The reaction CoCp(CO)2 → Co(C5H5)(CO)* + CO* (dissociative adsorption) on Mo(110) surface, no adsorbates or surface termination groups (slab model with a 1.12 nm² lateral cell) was studied in transition-state theory on rev-vdW-DF2//r²SCAN+rVV10 (remark: r2SCAN+rVV10 missed its lab check on barriers), where its log10 of the rate constant in s⁻¹ from the adsorbed state at 100 °C equals 10.2, its log10 of the rate constant in s⁻¹ from the adsorbed state at 200 °C equals 10.9, its log10 of the rate constant in s⁻¹ from the adsorbed state at 300 °C equals 11.3 and its log10 of the rate constant in s⁻¹ from the adsorbed state at 400 °C equals 11.7.
The etch reaction ZnO(s) + 2 HCl(g) + CO(g) → ZnCl2(CO)(g) + H2O(g) of ZnO bulk phase [P63mc] was studied in rev-vdW-DF2//r²SCAN+rVV10 (remark: only r2SCAN+rVV10 has a lab check's verdict), where its overall reaction energy per atom removed equals -0.26 eV.
an unsupported 5-cation-layer ZrO2 (-111) slab cleaved from the monoclinic P21/c phase (bare slab subjected to a biaxial strain of -1.5%) was studied in r²SCAN+rVV10 (remark: not checked against measurements), where its average bond length d_avg of surface O coordinated to 2 metal atoms equals 1.97 angstrom, its mean QTAIM charge of surface O with 2 nearest-neighbour cations equals -1.21 e, its average bond length d_avg of surface O coordinated to 3 metal atoms equals 2.13 angstrom, its mean QTAIM charge of surface O with 3 nearest-neighbour cations equals -1.33 e, its average bond length d_avg of surface O coordinated to 4 metal atoms equals 2.19 angstrom and its mean QTAIM charge of surface O with 4 nearest-neighbour cations equals -1.36 e.
Within B2GP-PLYP-D3(BJ)//ωB97X-D3(BJ), dissociative electron attachment to gas-phase Nb(O)H2 yielding H⁻ and Nb(O)H (remark: not checked against measurements) is found to have a thermochemical threshold at 0 K of 2.33 eV.
iPrOH adsorbed on β-Si3N4(0001) with 6.0 NH2 and 6.0 NH per nm² (molecular adsorption, coverage 0.67 nm⁻²) was studied in r²SCAN+rVV10, where its shortest donor-H-to-acceptor distance in O-H···N hydrogen bonds from the adsorbate equals 1.86 angstrom and its largest Δd(O-H) on adsorption equals 0.026 angstrom.
the gas-phase reaction Ru(CO)4(PF3) → Ru(CO)4 + PF3 was studied in a collision-limit estimate on PBE0-D3(BJ) (remark: not checked against measurements), where its common logarithm of an upper bound on the high-pressure-limit rate constant in s⁻¹ at 200 °C equals 2.1, its common logarithm of an upper bound on the high-pressure-limit rate constant in s⁻¹ at 300 °C equals 5.0 and its common logarithm of an upper bound on the high-pressure-limit rate constant in s⁻¹ at 400 °C equals 7.0.
Within hybrid DFT (HSE06), fluorine at an interstitial site next to substitutional germanium on the indium site in cubic indium oxide (charge +1, spin 1/2, on the In site with 6 O at a mean 2.18 Å, about C1 symmetry, nucleus: O with 1 Ge at 1.89 Å and 2 In at 2.29 to 2.37 Å, with the most spin) (remark: a lower, rearranged state exists) is found to have a ¹⁷O A_iso of -51.9 MHz, an anisotropic ¹⁷O hyperfine coupling constant b (A∥ = a + 2b) of -125 MHz, a ¹⁷O C_Q of -11.9 MHz, an asymmetry parameter η of 0.50, a Voronoi atomic spin population ρ of 0.811 electrons and a s-orbital spin population in the atom's PAW sphere of 0.012 electrons.
Within r²SCAN+rVV10, trifluoroacetylacetone (enol) adsorbed on bare NiSi(010), in the setting Pnma, whose b is the shortest axis (molecular adsorption, coverage 0.89 nm⁻²) (remark: not checked against measurements; the thin slab distorts; the surface is metastable, as it has a lower form) is found to have a binding energy to the surface (negative if bound) of -2.90 eV.
Within ωB97M-V//ωB97X-D3(BJ), the gas-phase dissociation (SiMeCl2)2⁻ → SiMeCl2⁻ + SiMeCl2 (parent molecule: 1,1,2,2-tetrachloro-1,2-dimethyldisilane) (remark: not checked against measurements) is found to have an energy of dissociation at 0 K of 1.69 eV.
Within DFT (r2SCAN), Re on Hf's site in monoclinic HfO2 [P21/c] (net spin 0 μB at charge -3 and 1 μB at charge -4, in a metastable form at charge -3) (remark: one charge is never the lowest (negative U); a lower electronic state was found; the host also self-traps holes; such energies were too low in their lab check) is found to have a vertical optical emission energy, defect to valence band, charge -4 before capture of 2.55 eV and an optical ionization energy (vertical) for hole detrapping from charge -3 of 4.43 eV.
a-In-Ga-O (In:Ga = 1:5) containing an H_i defect was studied in DFT (r2SCAN) (remark: a learned potential made the glass; not checked against measurements; the RPA puts such levels lower in energy; some of its traps are shallow in r2SCAN, and may ionise in a larger cell), where its site-to-site standard deviation of the +1/-1 thermodynamic transition level equals 0.22 eV and its site-to-site variation (standard deviation) of the +1/-1 level, after any energetically favorable hop at each charge equals 0.24 eV.
the gas-phase silylation reaction Ga(CH3)3 + SiH2Cl2 → Ga(SiHCl2)(CH3)2 + CH4 was studied in ωB97X-D3(BJ), where its molar reaction entropy Δ_rS at T = 298 K and p = 1 bar equals -2.7 J/(mol K) and its ZPE correction to ΔH_rxn equals 4.2 kJ mol⁻¹.